Simulation summary

At the transition-state theory on optB88-vdW//r2SCAN+rVV10 level, the reaction Hf(NMe2)4 → C8H23HfN4* + H* (by C-H scission; Hf(NMe2)4 = tetrakis(dimethylamido)hafnium) at a full inhibitor layer of 1,3-diisopropylimidazol-2-ylidene (bound by IiPr → C9H15N2* + ½ H2; 1.9 per nm²), less one molecule per cell, on bare (0001) face of ruthenium (10 Pa gas pressure, 1.57 nm² cell) (remark: not checked against measurements; assumes that the H is carried off; from a constrained structure, not a true saddle; the top may be a constrained point on the way into the layer; with estimated vibrations) shows a lg(r_net / s⁻¹) per site, competing pathways excluded, T = 150 °C of 4.0, a lg(r_net / s⁻¹) per site, competing pathways excluded, T = 250 °C of 2.5 and a lg(r_net / s⁻¹) per site, competing pathways excluded, T = 350 °C of 1.0.

According to transition-state theory on rev-vdW-DF2//r2SCAN+rVV10, the reaction Hf(NMe2)4 → HfC8H24N4(H)* (in which the surface's O-H bond parts, with what it took from the surface in brackets; Hf(NMe2)4 = tetrakis(dimethylamido)hafnium) at a full inhibitor layer of benzotriazole (bound by benzotriazole + OH* → C6H4N3* + H2O; 4.2 per nm²) on a-HfO2 (6.7 OH/nm²) (10 Pa gas pressure, 1.19 nm² cell) (remark: not checked against measurements; a product has no bond to the surface, and might desorb; includes a rearrangement of the surface; one patch of a glass that a learned potential made; other bonds change too; the inhibitors move aside, over an unknown barrier; with estimated vibrations) has a lg(k_rev/s⁻¹), T = 250 °C of -8.6.

According to transition-state theory on rev-vdW-DF2//r2SCAN+rVV10, Mo(CO)6 adsorbed on a full inhibitor layer of (dimethylamino)dimethyl(octyl)silane (bound by SiMe2(nOct)(NMe2) → SiC11H26N* + CH3*; 1.3 per nm²) on bare (110) face of tungsten (supercell area of 1.48 nm²) (remark: not checked against measurements; it binds more strongly between the inhibitors; with estimated vibrations) has an activation energy of non-dissociative desorption at 250 °C (Arrhenius) of 0.45 eV, a log10[k_des,mol (s⁻¹)] at 150 °C of 11.0, a log10[k_des,mol (s⁻¹)] at 250 °C of 12.1 and a log10[k_des,mol (s⁻¹)] at 350 °C of 12.8.

At the RPBE//r2SCAN+rVV10 level, the reaction Mo(C6H6)2 → C12H11Mo* + H* (by C-H scission, on the surface's metal atoms) on bare cubic-phase TaN(100) with a distortion (supercell area of 1.54 nm²) (remark: r2SCAN+rVV10 missed its lab check on barriers; a lower, reacted state exists; a structure isn't fully relaxed; its electronic state is in doubt; the ideal slab's distortion is peculiar to this cell; the saddle may be that of another motion) shows an activation barrier from the adsorbed state of 1.46 eV.